| Crystal | Space group | Functional | Result |
|---|---|---|---|
| tetragonal NaAcCr2O8 | I-4m2 | DFT-r2SCAN | n-type DOS effective mass 1.5 m_e; CB effective density of states at 300 K 4.4e+19 per cm³; energy separation to the next conduction band 0.31 eV; effective hole mass 5.5 m_e; DOS effective mass m*_DOS (holes) 8.1 m_e; valence-band effective DOS at 300 K 5.8e+20 per cm³ |
| rhombohedral CsHgGa2Br8 | R-3 | r²SCAN+rVV10 | n-type DOS effective mass 4.0 m_e; CB effective density of states at 300 K 2e+20 per cm³; separation between the lowest conduction band and the next one of the same spin 2.12 eV; effective hole mass 7.1 m_e; DOS effective mass m*_DOS (holes) 7.8 m_e; valence-band effective DOS at 300 K 5.5e+20 per cm³ |
| monoclinic KBiP4O12 | P2_1 | DFT-r2SCAN | n-type DOS effective mass 5.4 m_e; CB effective density of states at 300 K 3.2e+20 per cm³; energy separation to the next conduction band 0.00 eV; effective hole mass 4.9 m_e; DOS effective mass m*_DOS (holes) 5.8 m_e; valence-band effective DOS at 300 K 3.5e+20 per cm³ |
| monoclinic C6H6N4O | P2_1/c | r²SCAN+rVV10 | n-type DOS effective mass 6.5 m_e; CB effective density of states at 300 K 4.1e+20 per cm³; energy separation to the next conduction band 0.00 eV; effective hole mass 1.6 m_e; DOS effective mass m*_DOS (holes) 2.0 m_e; valence-band effective DOS at 300 K 7.1e+19 per cm³ |
| hexagonal perovskite CsCdCl3 | - | r²SCAN+rVV10 | n-type DOS effective mass 0.47 m_e; CB effective density of states at 300 K 8.1e+18 per cm³; energy separation to the next conduction band 0.00 eV; effective hole mass 1.8 m_e; DOS effective mass m*_DOS (holes) 7.5 m_e; valence-band effective DOS at 300 K 5.2e+20 per cm³ |
| triclinic NaPb2VF8 | P-1 | r²SCAN+U | n-type DOS effective mass 22 m_e; CB effective density of states at 300 K 2.5e+21 per cm³; separation between the lowest conduction band and the next one of the same spin 1.17 eV; DOS effective mass m*_DOS (holes) 20 m_e; valence-band effective DOS at 300 K 2.2e+21 per cm³; energy separation to the next valence band of the same spin 0.04 eV |
| Ba3PbTe4 | Pmmm | r²SCAN+rVV10 | n-type DOS effective mass 1.1 m_e; CB effective density of states at 300 K 2.8e+19 per cm³; energy separation to the next conduction band 1.03 eV; effective hole mass 0.87 m_e; DOS effective mass m*_DOS (holes) 1.4 m_e; valence-band effective DOS at 300 K 4.3e+19 per cm³ |
| trigonal K3Na(NO3)2 | P-3m1 | DFT-r2SCAN | n-type DOS effective mass 7.1 m_e; CB effective density of states at 300 K 4.8e+20 per cm³; separation between the lowest conduction band and the next one of the same spin 1.55 eV; effective hole mass 13 m_e; DOS effective mass m*_DOS (holes) 15 m_e; valence-band effective DOS at 300 K 1.5e+21 per cm³ |
| In3NpF7 | Cm | DFT-r2SCAN | n-type DOS effective mass 25 m_e; CB effective density of states at 300 K 3.1e+21 per cm³; separation between the lowest conduction band and the next one of the same spin 0.13 eV; energy distance to the bottom of the conduction band of opposite spin 0.46 eV; effective hole mass 2.5 m_e; DOS effective mass m*_DOS (holes) 2.7 m_e |
| LiVTe3O12 | P2 | DFT-r2SCAN | n-type DOS effective mass 1.7 m_e; CB effective density of states at 300 K 5.5e+19 per cm³; energy separation to the next conduction band 0.22 eV; effective hole mass 2.5 m_e; DOS effective mass m*_DOS (holes) 2.3 m_e; valence-band effective DOS at 300 K 8.8e+19 per cm³ |
| monoclinic CaTiO3 | P2_1/c | DFT-r2SCAN | n-type DOS effective mass 5.5 m_e; CB effective density of states at 300 K 3.2e+20 per cm³; energy separation to the next conduction band 0.00 eV; effective hole mass 4.9 m_e; DOS effective mass m*_DOS (holes) 8.3 m_e; valence-band effective DOS at 300 K 6e+20 per cm³ |
| TiIrZnGa | F-43m | DFT-r2SCAN | n-type DOS effective mass 3.5 m_e; CB effective density of states at 300 K 1.7e+20 per cm³; energy separation to the next conduction band 0.52 eV; effective hole mass 0.72 m_e; DOS effective mass m*_DOS (holes) 3.3 m_e; valence-band effective DOS at 300 K 1.5e+20 per cm³ |
| CsCuTc2O8 | P-3 | DFT-r2SCAN | n-type DOS effective mass 3.8 m_e; CB effective density of states at 300 K 1.8e+20 per cm³; energy separation to the next conduction band 0.24 eV; effective hole mass 5.7 m_e; DOS effective mass m*_DOS (holes) 12 m_e; valence-band effective DOS at 300 K 1e+21 per cm³ |
| tetragonal CaAcMo2O8 | I-4 | r²SCAN+U | n-type DOS effective mass 1.5 m_e; CB effective density of states at 300 K 4.7e+19 per cm³; separation between the lowest conduction band and the next one of the same spin 0.09 eV; energy distance to the bottom of the conduction band of opposite spin 0.09 eV; effective hole mass 5.7 m_e; DOS effective mass m*_DOS (holes) 7.5 m_e |
| orthorhombic C3H7NNiO7 | P2_12_12_1 | r²SCAN+U+rVV10 | n-type DOS effective mass 7.8 m_e; CB effective density of states at 300 K 5.5e+20 per cm³; separation between the lowest conduction band and the next one of the same spin 0.00 eV; effective hole mass 20 m_e; DOS effective mass m*_DOS (holes) 14 m_e; valence-band effective DOS at 300 K 1.3e+21 per cm³ |
| Cs2AgCuBr4 | Fddd | r²SCAN+rVV10 | n-type DOS effective mass 0.36 m_e; CB effective density of states at 300 K 5.3e+18 per cm³; energy separation to the next conduction band 0.84 eV; effective hole mass 19 m_e; DOS effective mass m*_DOS (holes) 16 m_e; valence-band effective DOS at 300 K 1.6e+21 per cm³ |
| triclinic Tl2HgMnBr6 | P-1 | r²SCAN+U+rVV10 | n-type DOS effective mass 0.74 m_e; CB effective density of states at 300 K 1.6e+19 per cm³; separation between the lowest conduction band and the next one of the same spin 0.63 eV; effective hole mass 0.74 m_e; DOS effective mass m*_DOS (holes) 1.6 m_e; valence-band effective DOS at 300 K 5e+19 per cm³ |
| warwickite-type MgFeO(BO3) | - | r²SCAN+U | n-type DOS effective mass 28 m_e; CB effective density of states at 300 K 3.6e+21 per cm³; separation between the lowest conduction band and the next one of the same spin 0.00 eV; effective hole mass 3.5 m_e; DOS effective mass m*_DOS (holes) 6.1 m_e; valence-band effective DOS at 300 K 3.8e+20 per cm³ |
| orthorhombic RbLa2CuSe3S | Cmcm | r²SCAN+rVV10 | n-type DOS effective mass 0.80 m_e; CB effective density of states at 300 K 1.8e+19 per cm³; energy separation to the next conduction band 0.00 eV; effective hole mass 4.1 m_e; DOS effective mass m*_DOS (holes) 6.2 m_e; valence-band effective DOS at 300 K 3.8e+20 per cm³ |
| C12H17PS3 | P21 | r²SCAN+rVV10 | n-type DOS effective mass 3.7 m_e; CB effective density of states at 300 K 1.8e+20 per cm³; energy separation to the next conduction band 0.29 eV; effective hole mass 19 m_e; DOS effective mass m*_DOS (holes) 16 m_e; valence-band effective DOS at 300 K 1.6e+21 per cm³ |
| Tl4CeY3S8 | R-3m | r²SCAN+rVV10 | n-type DOS effective mass 1.1 m_e; CB effective density of states at 300 K 3e+19 per cm³; separation between the lowest conduction band and the next one of the same spin 0.03 eV; energy distance to the bottom of the conduction band of opposite spin 0.02 eV; DOS effective mass m*_DOS (holes) 15 m_e; valence-band effective DOS at 300 K 1.5e+21 per cm³ |
| monoclinic Na2PuS3 | C2/m | DFT-r2SCAN | n-type DOS effective mass 9.1 m_e; CB effective density of states at 300 K 6.9e+20 per cm³; separation between the lowest conduction band and the next one of the same spin 0.00 eV; energy distance to the bottom of the conduction band of opposite spin 1.33 eV; effective hole mass 1.4 m_e; DOS effective mass m*_DOS (holes) 1.4 m_e |
| orthorhombic ZnBeSe2 | Pmn2_1 | DFT-r2SCAN | n-type DOS effective mass 0.46 m_e; CB effective density of states at 300 K 7.8e+18 per cm³; energy separation to the next conduction band 0.05 eV; effective hole mass 0.57 m_e; DOS effective mass m*_DOS (holes) 1.6 m_e; valence-band effective DOS at 300 K 5e+19 per cm³ |
| tetragonal Rb4RhO5 | I4 | DFT-r2SCAN | n-type DOS effective mass 17 m_e; CB effective density of states at 300 K 1.8e+21 per cm³; separation between the lowest conduction band and the next one of the same spin 0.05 eV; effective hole mass 50 m_e; DOS effective mass m*_DOS (holes) 18 m_e; valence-band effective DOS at 300 K 2e+21 per cm³ |